Crystal & System & Functional & Remark & Result \\
\hline
amorphous GeO2 network & reaction Ge-O + HBr → Ge-Br + H-O of one molecule with one Ge-O bond, for one 1.74 Å Ge–O bond chosen for its low-energy transition state, attacked Ge coordinated by 4 O, leaving O by 2 Ge, Ge–O–Ge angle 131° & PBE0-D3(BJ) on r2SCAN+rVV10 geometries & the same calculation in r2SCAN+rVV10 missed its lab check on reaction energies; a learned potential made the glass; the attacked bond doesn't fully break & ΔE_rxn (vs. free molecule + empty glass, negative = favourable) -0.28 eV \\
Ti diffusion along the coincidence interface of Cu(111) with Ti-terminated TiN(111) & matched at 4:3 surface cells, rotated by 30°, TiN strained by -2.4% and -2.4% & PBEsol & the same calculation in r2SCAN missed its lab check; an idealized interface; may depend on the cell's width & Q = E_f + Em along [-101] (E_f = 0 if no defect must form) 1.73 eV; Q = E_f + Em along [1-21] (E_f = 0 if no defect must form) 1.73 eV; activation energy in the easiest direction minus the bulk value -0.25 eV; Ea,gb(min) − Ea,bulk + ΔE_seg -0.38 eV \\
added Ru atom in a-TeO2 & defect charge +1, EF at mid-gap, mean over cells (lowest-energy site in each) & PBEsol on r2SCAN geometries & not checked against measurements; a learned potential made the glass & solution energy with bulk ruthenium as the reference state 1.18 eV; E_sol (ref. free Ru atom) -6.59 eV \\
reaction H2* + Br* → HBr* + H* on Al-terminated D023-ZrAl3(110) & - & r2SCAN+rVV10//rev-vdW-DF2 & not checked against measurements & ΔE_rxn (species adsorbed separately) 1.46 eV \\